First-principles data

bismuth magnesium titanate (Bi₂MgTiO₆) (R3, No. 146) | DFT (r2SCAN) | volume 12.6 Å³ per atom
SnBa₂Te₄ (Pbam, No. 55) | r²SCAN+rVV10 | net magnetic moment 0.00 μB per atom
Ti24Nb2O53 (C2) | r²SCAN+U | formation energy -3.24 eV per atom
CuGeAsTe (P3̄m1, No. 164) | r²SCAN+rVV10 | density 5.89 g/cm³ | energy above competing phases 120 meV/atom | cohesive energy 3.41 eV/atom | states at Fermi level 0.38 per eV per atom
monoclinic copper germanium sulphide (Cc, No. 9) | DD-RSH-CAM with spin-orbit coupling | calculated excess of the least direct gap over the band gap by DD-RSH-CAM 0.00 eV
InPr₅As₄ (Cmcm, No. 63) | r²SCAN+rVV10 (remark: 4f moments left out) | net magnetic moment 0.00 μB per atom
Ta₂₄ScAs₁₆S₁₆ (Pm, No. 6) | DFT (r2SCAN) | volume 18.4 Å³ per atom
La2Th2TiN5 (Immm) | r²SCAN, harmonic | lowest optical phonon at Γ (negative if imaginary) by r2SCAN 67 cm⁻¹ | highest phonon at Γ without the LO shift by r2SCAN 644 cm⁻¹ | lowest phonon among the waves that double the cell (negative if imaginary) by r2SCAN 34 cm⁻¹ | most imaginary phonon (negative, or 0 if there is none) by r2SCAN 0 cm⁻¹ | top of the phonon spectrum by r2SCAN 829 cm⁻¹ | mean phonon frequency by r2SCAN 254 cm⁻¹
NiZnMgO₃ (P3m1, No. 156) | hybrid DFT (HSE06) | static dielectric constant 14.5
LuV₃₁C₃₁H (I4mm, No. 107) | DFT (r2SCAN) | density 6.11 g/cm³ | energy above competing phases 87 meV/atom | cohesive energy 6.58 eV/atom | states at Fermi level 0.53 per eV per atom
SnAg₂RaS₄ (Ama2, No. 40) | DFT (r2SCAN) | density 5.31 g/cm³ | energy above competing phases 15 meV/atom | cohesive energy 3.66 eV/atom
SnMgS₃ (Cmc2₁, No. 36) | hybrid DFT (HSE06) | calculated band gap 2.53 eV